Simulation summary

At the DFT (r2SCAN) level, FeRh7 (P4_332) shows a bulk elastic modulus of 262 GPa. According to DFT (r2SCAN), NbNiAs (Pnma) has a bulk elastic modulus of 201 GPa. According to hybrid DFT (HSE06), BSe (R-3m) has a calculated band gap Eg of 2.70 eV. According to DFT-LDA, ThCr2Si2C (P4/mmm) has a D_calc of 8.23 g/cc, an energy relative to competing phases of -100 meV/atom and an electronic DOS g(EF) of 0.76 per eV per atom.